DFT results

In(NMe2)3 adsorbed on hydroxylated β-Ga2O3(010), with 5.8 terminal OH and 5.8 bridging OH per nm², molecular adsorption, coverage 0.73 nm⁻² by r2SCAN+rVV10 (remark: at best metastable, as a reacted form is lower in r2SCAN+rVV10; a bond of the surface opens) → adsorbate net charge from Bader analysis 0.24 e, shift in the local vacuum level above the surface upon adsorption -0.35 eV
gas-phase dissociative ionization e⁻ + BMe2(SiCl3) → BMe(SiCl3) + CH3⁺ + 2 e⁻ by CCSD(T)//ωB97X-D3(BJ) (remark: not checked against measurements) → thermodynamic energy threshold E$_{thr}$ at 0 K 14.15 eV
gas-phase ligand exchange Ti(N(CH3)2)4 + BH3 → TiH(N(CH3)2)3 + BH2N(CH3)2 by transition-state theory with Eckart tunneling on r2SCAN-D4//ωB97X-D3(BJ) (remark: not checked against measurements; in ωB97M-V at 300 °C it's limited by collisions, so only an upper bound; overstated, as the saddle lies below the reactants) → log10 of the high-pressure-limit rate constant (cm³ molecule⁻¹ s⁻¹) at 100 °C -9.2, log10 of the high-pressure-limit rate constant (cm³ molecule⁻¹ s⁻¹) at 200 °C -9.2, log10 of the high-pressure-limit rate constant (cm³ molecule⁻¹ s⁻¹) at 300 °C -9.1, log10 of the high-pressure-limit rate constant (cm³ molecule⁻¹ s⁻¹) at 400 °C -9.1
gas-phase reaction Ni(Me-amd)2 → NiH(Me-amd) + CH3NC(CH3)NCH2, Me-amd: N,N'-dimethylacetamidinate by CCSD(T)//ωB97M-V (remark: the same calculation in ωB97M-V missed its lab check on main-group barriers; the saddle lies below the separated products; a bond opens before this saddle, over an unknown barrier; the products need a change of spin) → ΔH‡(298 K), single step 124.8 kJ/mol
amorphous InGaZnO4 of low density (5.53 g/cm³), In atom (with a share of the trapped electrons; neighbours O at 2.09, 2.15, 2.22 and 2.28 Å; nearest metal In at 2.68 Å; 4.54 Å from the defect) at an O vacancy holding one H (charge -1; as H on metal; the missing O was bonded to 1 In, 1 Ga and 1 Zn; nearest metals Ga at 1.8 Å, Zn at 1.9 Å, In at 2.6 Å, Ga at 2.8 Å and Ga at 3.4 Å) by LAK on r2SCAN geometries (remark: such values missed their lab check, which had only other elements; a learned potential made the glass; metals trap two of the electrons, and in HSE06 such forms are almost never as stable as charge +1) → ¹¹⁵In quadrupolar coupling constant C_Q -246 MHz, asymmetry parameter η of the electric field gradient tensor 0.55
zinc-blende indium phosphide, Zr replacing In, N$_{defect}$ = 1e20 cm^-3, charge state +1, free-carrier scattering omitted by HSE06 (partly with r2SCAN force constants) + T-matrix and Boltzmann transport (remark: the same calculation in r2SCAN missed its lab check on dopants that give free carriers; the defect's scattering is probably a little low) → average phonon-defect scattering rate at 0.5 THz 0.060 ns⁻¹, average phonon-defect scattering rate at 1 THz 1.4 ns⁻¹, average phonon-defect scattering rate at 1.5 THz 11 ns⁻¹, average phonon-defect scattering rate at 2 THz 33 ns⁻¹, average phonon-defect scattering rate at 3 THz 35 ns⁻¹
amorphous Al2O3 on amorphous Si3N4, Al atom (bonded to 3 O at 1.82 to 1.98 Å and 2 N at 1.82 to 2.10 Å; 0.5 Å into the amorphous Si3N4 from the interface) in a stack by PBEsol ΔSCF on HSE06 geometries (remark: atoms' shifts narrowly missed their lab check; one small model of the interface; the frozen core made Al's shifts 12% off in test molecules; the band offset between the layers probably has the wrong sign) → ΔBE(Al 2p) vs. the amorphous Al$_2$O$_3$ interior mean -0.15 eV, initial-state Al 2p CLS (vs. a-Al$_2$O$_3$ interior average) 0.22 eV, screening contribution to the Al 2p binding energy shift relative to the average in the amorphous Al$_2$O$_3$ interior -0.37 eV
amorphous GaZnO_x (Ga/Zn = 5/1), O vacancy (charge +1; the missing O was bonded to 2 Ga and 1 Zn; nearest metals Ga at 1.5 Å, Zn at 2.3 Å, Ga at 2.4 Å, Ga at 3.0 Å and Zn at 3.5 Å) by HSE06 on r2SCAN geometries (remark: not checked against measurements; a learned potential made the glass; this form is never the stable one in HSE06) → standard deviation of the full EPR spectrum due to In, Ga and H hyperfine splittings 113.5 mT, square root of the second central moment of the full EPR spectrum due to In, Ga and H hyperfine interactions without the nucleus contributing most 2.6 mT, spin delocalization (participation ratio, fraction of the ~170-atom cell) 0.022
non-crystalline Al$_2$O$_3$ layer over a non-crystalline InGaZnO$_4$ underlayer, Al atom (bonded to 5 O at 1.78 to 1.95 Å; 1.9 Å into the amorphous Al2O3 from the interface) in a stack by HSE06 ΔSCF (remark: atoms' shifts narrowly missed their lab check; one small model of the interface; the frozen core made Al's shifts 12% off in test molecules) → ΔBE(Al 2p) vs. the amorphous Al$_2$O$_3$ interior mean -0.29 eV
the reaction AlH(acac)* → AlH* + acac* on Cu(111), acac: acetylacetonate by rev-vdW-DF2 (remark: this method missed its lab check) → activation barrier relative to the adsorbed reactant 2.09 eV
amorphous In-Zn oxide (In:Zn = 5:1), O atom (bonded to 1 In and 2 Zn; 3.45 Å from the defect) at an O vacancy holding one H (charge +1; as H on metal; the missing O was bonded to 1 In and 2 Zn; nearest metals In at 1.8 Å, Zn at 2.1 Å, Zn at 2.7 Å, In at 3.6 Å and In at 3.6 Å) by LAK on r2SCAN geometries (remark: such values missed their lab check; a learned potential made the glass) → C_Q(¹⁷O) 4.96 MHz
gaseous Ta(O)H, name: hydridooxotantalum by binary-encounter-Bethe (BEB) theory on Hartree-Fock orbitals with an ωB97M-V threshold (remark: not checked against measurements; Hartree-Fock's electronic state may differ from DFT's; a ground state's spin is unsure) → total EI cross section (50 eV) 6.67 Å², total EI cross section (70 eV) 6.91 Å², total EI cross section (100 eV) 6.67 Å², total EI cross section (200 eV) 5.32 Å², total EI cross section (500 eV) 3.16 Å², total EI cross section (1000 eV) 1.93 Å²
N + Nb system (two neutral atoms in free space), lowest electronic state found, unrestricted calculation by scalar-relativistic ωB97M-V (remark: unlike r2SCAN's) → net number of unpaired electrons at 0.5 Å 0.00, net number of unpaired electrons at 0.8 Å 2, net number of unpaired electrons at 0.9 Å 2, net number of unpaired electrons at 1 Å 2
clean c-TaN(100) with a distorted structure, surface Ta atom (bonded to 5 N and H, and to C of the adsorbate; 0.7 Å below the adsorbate-free surface's top heavy atom) beside intact adsorbed SiMe2(NMe2)2, adsorbed at a surface density of 0.65 × 10¹⁴ per cm² by PBEsol ΔSCF on r2SCAN+rVV10 geometries (remark: its lab check passed, but had no case like this; the thin slab distorts; the surface is metastable, as it has a lower form; partly dissociated, with a bond stretched by over 18%; the slab is probably too thin, so it may be 0.4 eV off) → Ta 4f7/2 binding energy shift relative to the substrate peak -0.22 eV
amorphous HfO2 with 6.7 OH per nm², reaction [C4H9S]* + Hf(NMe2)4 → NMe2* + [C4H9S]Hf(NMe2)3 (Hf(NMe2)4 = tetrakis(dimethylamido)hafnium) at a full inhibitor layer of butanethiol (bound by BuSH + OH* → C4H9S* + H2O; 3.3 per nm²), 1.19 nm² cell, gas at 10 Pa by transition-state theory on optB88-vdW//r2SCAN+rVV10 (remark: not checked against measurements; from a constrained structure, not a true saddle; one patch of a glass that a learned potential made; with estimated vibrations) → log10(net TOF / s⁻¹) at 150 °C, without competing reactions -8.7, log10(net TOF / s⁻¹) at 250 °C, without competing reactions -8.5, log10(net TOF / s⁻¹) at 350 °C, without competing reactions -8.4
Pca2₁ HfO$_2$ with 3.12% Ca on cation sites, compensated by vacancies on 1.56% of O sites, zero pressure, single Hf$_{31}$CaO$_{63}$ SQS realization, uniform (no nucleation or domain walls) switching through the tetragonal phase by r2SCAN+rVV10 → average displacement of the anions with respect to the cations 0.535 Å, effective anion charge averaged over the switching path -1.95 e
gas-phase ion-pair formation e⁻ + SbH2Me → SbHMe⁺ + H⁻ + e⁻ by r2SCAN-D4//ωB97X-D3(BJ) (remark: not checked against measurements) → thermodynamic energy threshold E$_{thr}$ at 0 K 10.22 eV
gas-phase reaction TiF(OH)3 → Ti(OH)3 + F by a collision-limit estimate on r2SCAN-D4//PBE0-D3(BJ) (remark: not checked against measurements) → upper bound on log10(k∞/s⁻¹) at 200 °C -47.5, upper bound on log10(k∞/s⁻¹) at 300 °C -36.2, upper bound on log10(k∞/s⁻¹) at 400 °C -28.3
amorphous Ta2O5 with 4.7 OH per nm², reaction [C2H5O]* + MoCl5 → Cl* + [C2H5O]MoCl4 at a full inhibitor layer of ethanol (bound by EtOH + OH* → C2H5O* + H2O; 4.7 per nm²), less one molecule per cell,, 1.27 nm² cell, gas at 10 Pa by transition-state theory on rev-vdW-DF2//r2SCAN+rVV10 (remark: not checked against measurements; from a constrained structure, not a true saddle; in the adsorbed product the ligand only bridges to the surface; one patch of a glass that a learned potential made; the slab has a lower form; the top may be a constrained point on the way into the layer; with estimated vibrations) → common logarithm of the rate coefficient for the reverse process (per second) at 400 °C 6.3
the gas-phase protolysis WH2Cp2 + HI → WH2CpI + CpH by ωB97M-V//ωB97X-D3(BJ) → Eckart-barrier tunneling enhancement factor at the highest saddle point at 100 °C 1, Eckart-barrier tunneling enhancement factor at the highest saddle point at 200 °C 1, Eckart-barrier tunneling enhancement factor at the highest saddle point at 300 °C 1, Eckart-barrier tunneling enhancement factor at the highest saddle point at 400 °C 1
GaN(10$\bar{1}$0) surface with one OH on every surface Ga atom and one H on every surface N atom, etch step *Ga + *OH + HCl(g) + H2O(g) → *Ga-Cl + H2O(g) + H2O(g) (HCl turning OH into H2O, with H2O as the proton's relay), in-plane cell area of 0.99 nm² by r2SCAN+rVV10 → Ga-Cl distance at the transition state (a bond that the reaction forms) 2.36 Å, O-H distance at the transition state (a bond that the reaction forms, shorter of two) 0.97 Å, O-H distance at the transition state (a bond that the reaction forms, longer of two) 0.98 Å, scissile Cl–H bond length in the transition structure 2.28 Å, scissile O–H bond length in the transition structure 1.77 Å, scissile O–Ga bond length in the transition structure 2.55 Å
hydrogenated amorphous silicon-carbon alloy (a-SiC:H) with 42 at.% H (model composition Si$_{40}$C$_{44}$H$_{60}$), reaction Si-H + H2O → Si-OH + H2 of one molecule with one Si-H bond, one 1.49 Å bond chosen for a low-energy saddle point, first shell of the attacked Si: H at 1.49 Å and C at 1.85, 1.93 and 1.97 Å, first shell of the leaving H: 1 Si by PBE0-D3(BJ) on r2SCAN+rVV10 geometries (remark: the same calculation in r2SCAN+rVV10 missed its lab check on reaction energies; the glass is a bond-switching model) → ΔE$_r$ (free gas + empty glass → reacted glass + free gaseous byproduct, < 0 if favorable) -0.81 eV
bare Si0.5Ge0.5(100), with buckled dimers (p(2×2)), Cl atom (bonded to Si of the surface) of reacted SiHCl3 (split into Cl2HSi (on Ge) and Cl (on Si)), coverage 0.82 per nm² by HSE06 ΔSCF on r2SCAN+rVV10 geometries (remark: its lab check passed, but had no case like this; one random arrangement of the alloy; other products may be lower) → Cl 2p3/2 core-electron binding energy (CEBE) from the adsorbate-free substrate's vacuum level on a scale anchored to one measured line 203.85 eV
α-quartz SiO$_2$(0001) with 9.7 geminal silanols per nm², following F-for-OH substitution at 0.7 per nm², reaction OH(surface) + 1/2 F2(g) → F(surface) + 1/2 O2(g) + 1/2 H2(g), cell area 1.44 nm² by r2SCAN+rVV10 (remark: not checked against measurements) → average ΔE of reaction over the coverage range from zero to the present coverage -0.44 eV